DFT results

GGA-PBEsol gives WZrS2 (space group Pmm2, No. 25) (remark: doubtful: it includes the strain energy of another functional's geometry) an E_f of -0.91 eV per atom.
GGA-PBEsol predicts that ordered HfGe0.5Si0.5O4 (space group I-4, No. 82) has an E_f of -2.92 eV per atom.
GGA-PBE predicts that Cs2Zn2B2As3PO16 (space group P1) (remark: doubtful: it includes the strain energy of another functional's geometry) has an E_f of -1.72 eV per atom.
DFT-LDA gives Tl3GeF7 (space group P4/mbm) (remark: doubtful: it includes the strain energy of another functional's geometry) an E_f of -2.23 eV per atom.
AM05 predicts that Ca3Ag2AuPSb2 (space group Pm) (remark: doubtful: it includes the strain energy of another functional's geometry) has an E_f of -0.74 eV per atom.
PET-OMat-S (machine-learned potential) gives InCuNi (space group P3m1, No. 156) an E_f of -0.02 eV per atom.
PBE+D3(BJ) predicts that K2MgZnF6 (space group Fm-3m) (remark: doubtful: it includes the strain energy of another functional's geometry) has an E_f of -2.98 eV per atom.
vdW-DF2 predicts that IrLaSi3 (space group I4mm, No. 107) (remark: doubtful: it includes the strain energy of another functional's geometry) has an E_f of -0.57 eV per atom.